Simulation summary

Task: estimate the PET-OMat-S (machine-learned potential) result for Nb2Pd2SiGe [Pmn21].
Answer: bulk modulus B_0 183 GPa